DFT-HSE06 gives the neutral point defect Va_In (site 4 of 8) in Au5In8Sb2 in Cm, no. 8 (45 atoms per supercell) (remark: doubtful) a density of states N(E) averaged over approximately EF ± 0.4 eV of 0.276 states/eV per atom.
rMS-RPBEl gives the point defect Ag_Cr in A15 Cr3Si (1 out of 24) a density of states N(E) averaged over approximately EF ± 0.4 eV of 0.739 states/eV per atom.
DFT-HSE06 gives the point defect Ag_Pt in A15 Mo3Pt (1 out of 8) a density of states N(E) averaged over approximately EF ± 0.4 eV of 0.763 states/eV per atom.
r²SCAN+SOC gives the neutral point defect Va_Al in Hf5Al2N3 in R-3m, no. 166 (40 atoms per supercell) a density of states N(E) averaged over approximately EF ± 0.4 eV of 0.392 states/eV per atom.
HISS gives Y6Si2PTe3 in C2/m a density of states N(E) averaged over approximately EF ± 0.4 eV of 0.192 states/eV per atom.
DFT-r2SCAN predicts that the neutral point defect Va_Ir in IrPt3 in Pm-3m, no. 221 (32 atoms per supercell) has a density of states N(E) averaged over approximately EF ± 0.4 eV of 1.413 states/eV per atom.
DFT-PBEsol gives Ga substituting for Si (10-fold site) in Co2AuSi4 in R-3m (1 in 16) a density of states N(E) averaged over approximately EF ± 0.4 eV of 0.392 states/eV per atom.
HISS predicts that the neutral point defect La_Mg in Mg3La3PdAu2 in P31m, no. 157 (54 atoms per supercell) has a density of states N(E) averaged over approximately EF ± 0.4 eV of 0.698 states/eV per atom.